Simulation summary

We ran DD-r²SCAN on mercury at the gallium position in InGaZnO₄ in P2/m, no. 10 (no cation disorder, lowest-energy defect geometry at each charge) (remark: not checked against measurements) and found that its lowest principal elastic dipole moment at charge -1 and EF = Ev (positive sign: defect expands the lattice) is 12.0 eV, its P2 (principal elastic dipole components ordered P1 ≤ P2 ≤ P3, positive = expansive), q = -1, EF = E_VBM is 15.0 eV and its largest principal elastic dipole component, q = -1, Fermi level referenced to and set at the VBM (positive sign for lattice dilation) is 18.3 eV.
We ran RPBE-D3//r²SCAN+rVV10 on EtOH adsorbed on α-cristobalite SiO2(101) with 4.9 single silanols per nm² (coverage 0.61 × 10¹⁴ cm⁻², molecular state) (remark: the same calculation in r2SCAN+rVV10 missed its lab check) and found that its adsorption energy (negative if bound) is -0.72 eV.